DFT results

- C1 Si7 in I-42m, neutral v_Si defect (site 2 of 3), 32-atom cell: GFN1-xTB (tight binding) theoretical E_gap (HOMO-LUMO) 0.000 eV
- In2Ga2S3Se3 in R3, Zn substituting for Ga (site 2 of 2), 25% Zn: r2SCAN+D3(BJ) theoretical E_gap (HOMO-LUMO) 0.000 eV
- Pb1 Se1 Sn1 Te1 in P2/m, S_Te defect (next to 2 Pb and 4 Sn), 12.5% S: PBEsol theoretical E_gap (HOMO-LUMO) 0.000 eV
- chalcopyrite CdSnAs2 in I-42d: optB86b-vdW (remark: doubtful: the k-points may have missed a band edge, or a crossing of bands) theoretical E_gap (HOMO-LUMO) 0.016 eV
- In4Al3As7 in Imm2, neutral Al-on-As antisite (next to 1 Al and 3 In), 28-atom cell: HSE06 theoretical E_gap (HOMO-LUMO) 0.000 eV
- Mg7 Ni1 O8 in P4/mmm, neutral v_O defect (site 3 of 4), 32-atom cell: r2SCAN theoretical E_gap (HOMO-LUMO) 0.000 eV
- stannite-type Cu2HgSnTe4, I_Te defect, 1 in 16: HSE06 theoretical E_gap (HOMO-LUMO) 0.000 eV
- Ca3 Cu2 P4 Zn2 in P-3m1, Ge_P defect (3-fold site), 1 in 12: PBEsol theoretical E_gap (HOMO-LUMO) 0.000 eV